Simulation summary

a-InGaZnO4, one H2 molecule, diffusion bottleneck of a single cell, in an Ga3In1O4 ring, centered 1.88 Å from the closest atom of the guest-free glass, closest contact d(H–O) = 1.95 Å
functional: transition-state theory on r2SCAN+rVV10
remark: not checked against measurements; a learned potential made the glass; for the intact gas, which may also react with the glass; uncertain by an order of magnitude or more; a real film may be far more permeable
log10 of that cell's dilute-gas permeability in mol/(m s Pa) at 25 °C: -43.7
log10 of that cell's dilute-gas permeability in mol/(m s Pa) at 200 °C: -32.6
log10 of that cell's dilute-gas permeability in mol/(m s Pa) at 400 °C: -27.0

wolfram (Im-3m), one iodine atom captured by a single vacancy, nearest neighbors of I: 14 W
functional: r2SCAN+rVV10 on rescaled r2SCAN geometries
remark: not checked against measurements; the small cell strains the interstitial, raising its energy
binding energy of interstitial iodine to the vacancy excluding ZPE (positive for attraction): 13.37 eV
E_b(I–vacancy) for interstitial I (positive = bound, incl. r²SCAN ZPE): 13.39 eV

non-crystalline Si3N4 with 4.3 surface NH2 and 4.3 surface NH per square nanometer, reaction N-H* + Ru(tmm)(CO)3 → N-Ru(CO)3(tmm·H)* (Ru(tmm)(CO)3 = tricarbonyl(trimethylenemethane)ruthenium) at a full inhibitor layer of benzotriazole (bound by benzotriazole + NH2* → C6H4N3* + NH3; 3.4 per nm²), less one molecule per cell,, cell footprint 1.16 nm², gas pressure set to 10 Pa
functional: transition-state theory on ωB97M-V//r2SCAN+rVV10
remark: not checked against measurements; from a constrained structure, not a true saddle; its edge-sharing tetrahedra may be unusually reactive; one patch of a glass that a learned potential made; the slab has a lower form; the true top may be higher; with estimated vibrations
lg(k/s⁻¹) for the reaction starting from the adsorbed state, 250 °C: -0.6

[ZrF5(H2O)]⁻ anion in water, S = 0 state in an octahedral environment
functional: B3LYP-D4/C-PCM with no outer waters
length of the O–H bond to the most positive H atom: 0.971 Å
zero-point vibrational energy: 85.5 kJ/mol
coordination number of Zr: 6

diamond cubic elemental silicon (Fd-3m), V_Si–V_Si complex, most stable geometry for each charge state
functional: r2SCAN
remark: the spin is unsure
P_min (q = -1, E_F at VBM), lowest principal value of the elastic dipole tensor P_ij (P > 0 for expansion): -26.5 eV
middle eigenvalue of the elastic dipole tensor, charge state -1, E_F at the valence band maximum (positive for lattice expansion): -12.0 eV
maximum eigenvalue of the elastic dipole tensor P_ij for q = -1 and E_F = E_VBM (positive = expansive): -7.7 eV

gas-phase reaction Cd(NH2)2 → Cd(NH2) + NH2
functional: ωB97M(2)//PBE0-D3(BJ)
remark: not checked against measurements
enthalpy of bond dissociation at 298 K: 294.2 kJ/mol

monoclinic hafnium dioxide, Fe_Hf, charge +2, spin 3, about C1 symmetry, nucleus: O with 1 Fe at 1.80 Å and 2 Hf at 2.16 to 2.18 Å, 1.8 Å from the atom with the most spin
functional: HSE06
remark: a lower, rearranged state exists
p-projected spin magnetization within the atom's PAW sphere: 0.101 electrons

intermediate in the aqueous cleavage of the Si-O bond of Si(CH3)(OH)2-OSiH3 (a cluster model of a low-k organosilicate) by F⁻ with NH4⁺, 3 further explicit waters, etchant at 1 mol/L, its parts already together, associative path; at this point: adduct
functional: B3LYP-D4/C-PCM
distance between the central Si and the leaving O: 1.783 Å
new Si–F bond length: 1.805 Å
angle between the newly bound group and the leaving group at the reaction center: 175 °

amorphous In-Ga-Zn-O (In:Ga:Zn = 2:2:1), Ga atom (bonded to 5 O; 3.87 Å from the defect) at interstitial H (charge -1; as H on metal; nearest metals In at 2.0 Å, Ga at 2.1 Å, In at 2.2 Å, Ga at 2.6 Å and Ga at 3.0 Å)
functional: r2SCAN
remark: such values missed their lab check; a learned potential made the glass; usually not the lowest form at this charge
C_Q(⁷¹Ga): -19.5 MHz
η (EFG): 0.21

tricarbonyl(1,3-cyclohexadiene)ruthenium adsorbed on Ru(0001), with a quarter layer of O in hcp hollows (2×2), molecular adsorption, coverage 0.99 nm⁻²
functional: vdW-DF2
shortest bond length between adsorbate Ru and surface Ru: 2.84 Å

p(2×2) asymmetric-dimer structure of clean Si0.5Ge0.5(100), reaction Si2H6 → SiH2(SiH3)* + H*, cell footprint 1.22 nm², gas pressure set to 10 Pa
functional: transition-state theory on rev-vdW-DF2//r2SCAN+rVV10
remark: this method missed its lab check on sticking probabilities; a lower path may exist; one random arrangement of the alloy
activation energy of the reaction from the adsorbed state, from the local Arrhenius slope at 250 °C: 0.21 eV
lg(k/s⁻¹) for the reaction starting from the adsorbed state, 250 °C: 9.2
log10 k_r (reverse reaction, k_r in s⁻¹) at 250 °C: 0.0
log10(forward TOF / s⁻¹) at 250 °C, without the back reaction: 2.1

B GB diffusion in bcc Mo (along the Σ3(112)[1-10] STGB)
functional: r2SCAN
remark: this method missed its lab check
activation energy for migration of interstitial B along [1-10]: 1.80 eV
activation energy for migration of interstitial B along [11-1]: 1.86 eV

amorphous Ga-Zn-O with Ga:Zn = 1:5, O atom (bonded to 2 Ga and 1 Zn; 3.24 Å from the defect) at interstitial H (charge +1; as a hydroxyl; nearest metals Ga at 2.3 Å, Zn at 2.6 Å, Ga at 2.7 Å, Zn at 2.9 Å and Zn at 3.1 Å)
functional: LAK on r2SCAN geometries
remark: such values missed their lab check; a learned potential made the glass
¹⁷O quadrupole coupling constant (C_Q): 5.01 MHz

oxygen vacancy near the Al2O3/GaN(0001) interface, N-face (000-1) GaN/a-Al2O3 interface 2, site 1.7 Å into the Al2O3, bonded to 3 Al
functional: HSE06
remark: one site in one model; a metastable level; the defect moves or rebonds away from this site; this method missed its lab check
trap energy E_T − E_V for the +1/0 transition, with respect to the GaN valence band: 1.93 eV
conduction band minimum of GaN minus the (+1/0) charge transition level: 1.28 eV
+1/0 trap level above the valence band edge of amorphous Al2O3: 3.20 eV
thermodynamic transition level (+1/0), energy below the conduction band minimum of amorphous Al2O3: 2.24 eV

fluorinated wurtzite ZnO(10-10), with 11.9 F per nm², reaction Zn* + 2 F* + 2 pyridine(g) → Zn vacancy + ZnF2(py)2(g) (py = pyridine) at a top Zn atom (originally bonded to 4 F and 1 O), 1.34 nm² cell
functional: rev-vdW-DF2//r2SCAN+rVV10
remark: not checked against measurements; the surface is metastable, as it has a lower form
net reaction energy per atom removed: 0.34 eV

amorphous In-Ga-Zn-O (In:Ga:Zn = 1:1:4), O atom (neighbours Zn at 1.92 Å (which has 4 O), Zn at 2.00 Å (4 O), Zn at 2.01 Å (4 O), Zn at 2.05 Å (4 O); 2.42 Å from the defect) at an O vacancy (charge +2; the missing O was bonded to 1 Ga and 3 Zn; nearest metals Zn at 2.2 Å, Zn at 2.4 Å, Ga at 2.4 Å, Zn at 2.6 Å and Ga at 3.1 Å)
functional: r2SCAN
remark: not checked against measurements; a learned potential made the glass; without the cell's charged background, about 0.2 eV higher per unit of positive charge; with the core hole its sign may differ
initial-state chemical shift of the O 1s binding energy from its mean in the defect-free film: 0.64 eV
change in the atom's initial-state O 1s binding energy on introducing the defect: 0.56 eV

elementary step CH3N(CH2)CHC(CH2)O* + * → CH2N(CH2)CHC(CH2)O* + H* on Cu(111)
functional: r2SCAN+rVV10//rev-vdW-DF2
remark: not checked against measurements
ΔE_rxn (species adsorbed separately): 0.40 eV

amorphous Al2O3 with no terminating surface groups, RuO4 adsorbed, cell footprint 1.11 nm², gas pressure set to 10 Pa
functional: transition-state theory on rev-vdW-DF2//r2SCAN+rVV10
remark: this method missed its lab check on desorption; one patch of a glass that a learned potential made
log10(θ) at adsorption-desorption equilibrium for the intact molecule, 250 °C, reactions ignored: -1.6

quartz (silicon(IV) oxide) (P3221), C_i, charge -1, spin 1/2, about C1 symmetry, nucleus: Si with 5 O at 1.64 to 1.84 Å, 3.01 Å from the atom with the most spin
functional: r2SCAN on HSE06 geometries
spin density integrated over the atom's Voronoi cell: 0.014 electrons

a-Si2N2O with NH2, OH and NH surface densities of 1.7, 3.4 and 3.4 nm⁻², reaction N-H* + Hf(NMe2)4 → N-Hf(NMe2)3* + HNMe2 (Hf(NMe2)4 = tetrakis(dimethylamido)hafnium), 1.18 nm² surface unit cell
functional: rev-vdW-DF2//r2SCAN+rVV10
remark: not checked against measurements; its edge-sharing tetrahedra may be unusually reactive; one patch of a glass that a learned potential made; the slab has a lower form
E(adsorbed products) − E(separated reactants): -1.41 eV
reaction energy from the separated reactants to the separated products: -1.08 eV
product desorption energy: 0.33 eV

(11-24) twin boundary in WC-type MoP
functional: RPBE
remark: not checked against measurements
work of separation per unit area: 2.59 J m-2

an isolated pair of neutral Se and Br atoms, lowest electronic state found, positive if the Br end is positive
functional: scalar-relativistic r2SCAN
dipole moment with the atoms 0.7 Å apart: 0.80 D
dipole moment with the atoms 0.8 Å apart: 0.89 D
dipole moment with the atoms 0.9 Å apart: 0.96 D
dipole moment with the atoms 1 Å apart: 1.03 D
dipole moment with the atoms 1.1 Å apart: 1.10 D
dipole moment with the atoms 1.2 Å apart: 1.16 D

adsorbate-free Si(001)-(2×1), reaction SiH4(g) → SiH3* + H* (dissociative adsorption; SiH3 goes to the Si atom and H to the Ga atom) at the two atoms of one dimer (bare Si and bare Ga), surface cell area 2.36 nm²
functional: r2SCAN+rVV10
Si-Si internuclear distance across the new bond in the optimized product structure: 2.33 Å
H-Ga internuclear distance across the new bond in the optimized product structure: 1.55 Å

Si(100)-(2×1), with one H on each dimer atom versus amorphous SiO2 with 4.1 OH per nm², initial uptake of tricarbonyl(trimethylenemethane)ruthenium after the inhibitor trimethoxy(propyl)silane (100 Pa; a full layer wherever it stays), precursor at 10 Pa
functional: transition-state theory on ωB97M-V//r2SCAN+rVV10 (no better than guessing on published processes)
remark: r2SCAN+rVV10 missed its lab check on sticking probabilities; first steps on ideal surfaces, not a film's selectivity; one patch of a glass that a learned potential made; the limits are for a further step that takes 1 s or no time; the reference surface relaxed to a lower form; the slab has a lower form; this approach missed its lab check on selectivity; uptake on H-terminated Si is rough
lower-bound log10 uptake selectivity (rate on H-terminated Si over rate on SiO2) at 350 °C: -6.3
upper bound of log₁₀ of the uptake rate on hydrogen-terminated silicon relative to SiO2 at 350 °C: -3.5

B1 magnesium monoxide, K_Mg, defect charge -1, concentration 1e20 cm⁻³, carrier-phonon scattering not included
functional: HSE06 (partly with r2SCAN force constants) + T-matrix and Boltzmann transport
remark: the same calculation in r2SCAN missed its lab check on dopants that give free carriers; the defect's scattering is probably a little low
phonon thermal conductivity at 300 K with defect-induced force-constant changes but no mass difference: 45.0 W/mK

the reaction Si2H6* → SiH3SiH2* + H* on Rh(111) precovered with 1.9 acac per nm², 1.57 nm² cell, acac: acetylacetonate
functional: harmonic transition-state theory on rev-vdW-DF2
remark: this method missed its lab check on clean surfaces' barriers; any barrier to entering the layer is left out; the saddle is mainly another motion than the bond's breaking
log10 γ (reaction probability per gas-phase collision with the surface, no blocking by the layer, 300 °C): -6.0

substitutional F at the O site in a-InGaZnO with In:Ga:Zn = 2:1:2, site-averaged value
functional: HISS
remark: a learned potential made the glass; not checked against measurements; some sites trap no further electrons; some of its traps are shallow in r2SCAN, and may ionise in a larger cell
transition level (+1/-1) below E_c: -0.67 eV

neutral Kr atom interacting with a neutral Zr atom in vacuum, zero of energy at infinitely separated atoms, lowest electronic state obtained
functional: scalar-relativistic r2SCAN
remark: not checked against measurements
interaction potential at an internuclear distance of 0.7 Å: 708.2 eV
interaction potential at an internuclear distance of 0.8 Å: 446.9 eV
interaction potential at an internuclear distance of 0.9 Å: 293.5 eV

Al_3 cluster supported on a MoS2 monolayer, most stable structure located, not reacted with the substrate
functional: rev-vdW-DF2
remark: the same calculation in r2SCAN+rVV10 missed its lab check; a cluster changed between flat and heaped in this method; the heaped form may be barely stable, or a saddle
average adatom–adatom binding energy per atom of the cluster, isolated-adatom reference (positive = attractive): 0.31 eV
E_(N−1) + E_1 − E_N (adsorbed clusters and isolated adatom): 0.60 eV
formation energy per atom with respect to bulk metal: 1.52 eV
average energy per atom needed to remove all atoms of the cluster from the surface to vacuum as free atoms: 1.83 eV

aqueous [In(C2H4N4)(H2O)5]³⁺, octahedral, singlet, ligand bound by 1 ring N, protonated at ring N; ligand, in any protonation state: 3-amino-1,2,4-triazole
functional: ωB97M-V/SMD//B3LYP-D4 with 12 explicit outer waters
sum of IAO charges on the outer-shell water molecules: 0.85 e

H atom transfer from adsorbed SiHF2 to the Si-terminated (112) surface of tetragonal WSi2, leaving SiF2*
functional: harmonic transition-state theory on r2SCAN+rVV10//rev-vdW-DF2
remark: the same calculation in rev-vdW-DF2 missed its lab check on barriers
log10 of the forward rate constant in s⁻¹ at 200 °C: 5.2
log10 of the forward rate constant in s⁻¹ at 300 °C: 6.4
log10 of the forward rate constant in s⁻¹ at 400 °C: 7.2
log10(k_rev/s⁻¹) at 300 °C, per site at unit coverages: 3.3

monoclinic HfO2(010) between TiN(001) electrodes with 7.5 more O per nm², Hf atom (bonded to 6 O at 1.96 to 2.23 Å; 3.0 Å into the monoclinic HfO2(010) from the electrode's outer plane) in a stack
functional: PBEsol ΔSCF on r2SCAN geometries
remark: atoms' shifts narrowly missed their lab check; one small model of the interface; the shift's zero is unsure by a few tenths of an eV; the frozen core made Hf's shifts 21% too large in test molecules
core-level shift (CLS) of Hf 4f from its mean binding energy in (010)-oriented monoclinic HfO2 between 3 and 5.5 Å from the metal: -0.19 eV
initial-state contribution to the Hf 4f core-level shift relative to the mean line position 3 to 5.5 Å from the metal in monoclinic HfO2(010): -0.17 eV
final-state contribution to the Hf 4f core-level shift relative to the mean line 3 to 5.5 Å from the metal in monoclinic HfO2(010): -0.02 eV